Calculated properties

crystal, space group, case, method, result
MnFe2Ni3, C2/m, -, PBEsol+DMFT, largest long-lived d-shell local moment in the paramagnetic state 3.368 μ_B; instantaneous d-shell moment (maximum over sites) 3.569 μ_B
K2PbZrSe4, P2/m, "Cl incorporated on the Se sublattice (Cl_Se) (6-fold site), 1 out of 16", SOGGA, total magnetic moment per cell 0.999 μ_B; max. atomic spin moment m_s 0.245 μ_B